Simulation summary

FeInB2O6 (R-3), -2% axial strain in the [11-20] direction / TASK (remark: not the ground state) / largest single-site spin moment (m_max) 4.316 μ_B
SnGe3O4 (P1), +2.25% equibiaxial strain in (001) / r²SCAN+rVV10 / unit cell dimension a 4.917 Å / unit-cell parameter b 5.229 Å / unit-cell edge length c 5.270 Å / ρ_calc 4.917 g/cm^3 / mean nearest-neighbour distance 1.942 Å / minimum first-shell distance around Ge 1.899 Å
In2Ga2PSbAs2 (Pm) / MS0 / V/N 26.5 Å^3/atom
Pd3TiSi8 (Pm-3m) / HSE06 / lowest zone-center optical phonon frequency (negative if imaginary) -128.3 cm⁻¹
AlZr2Mg (P4/mmm) / BEEF-vdW / density of states within about 0.2 eV of the Fermi energy 0.749 states/eV per atom / mean Fermi velocity ⟨vF⟩ 3.225 10⁵ m/s / Voigt–Reuss–Hill shear modulus 41.36 GPa / VRH-averaged elastic modulus E 105.7 GPa / elastic stiffness constant C11 124.5 GPa / elastic stiffness constant C12 69.68 GPa
Ru3Cu3NbTa2Ti3 (Cmm2) / HSE06 / V/N 14.8 Å^3/atom
Ni2NbSi2 (Fmmm) / HISS / density of states within about 0.4 eV of the Fermi energy 0.283 states/eV per atom
Sr2IrNi2 (Immm) / AM05 / E_f -0.05 eV/atom
SnPb2MgSe4 (P2/m) / PBEsol / Voigt–Reuss–Hill shear modulus 29.14 GPa / VRH-averaged elastic modulus E 74.55 GPa / highest Gamma-point phonon wavenumber of the calculated cell 183.9 cm⁻¹ / polycrystalline Poisson's ratio ν (Hill average) 0.279 / polycrystalline longitudinal sound velocity 3.688 km s⁻¹ / vt (polycrystal) 2.041 km s⁻¹
ε-InSe (P-6m2), at 2 GPa / r²SCAN+D3(BJ) / lowest zone-center optical phonon frequency (negative if imaginary) 25.23 cm⁻¹ / orientation-averaged phonon thermal conductivity at 300 K 6.963 W m-1 K-1 / phonon thermal conductivity κph in the plane normal to c at 300 K 9.155 W m-1 K-1 / lattice thermal conductivity in the c direction at 300 K 2.577 W m-1 K-1 / average lattice thermal conductivity of the isotopically pure crystal at 300 K 7.102 W m-1 K-1 [lab value: InSe (γ, R3m) at ambient pressure: thermal conductivity 8.5 W/(m K) (in the basal plane), thermal conductivity 10.42 W/(m K) (in the basal plane), thermal conductivity 1.74 W/(m K) (along c)]
LaSb2O4Br (P4/mmm) / vdW-DF-cx / bulk modulus K 77 GPa
VAlSr2O6 (Fm-3m) / SCAN0 / calculated energy gap 3.66 eV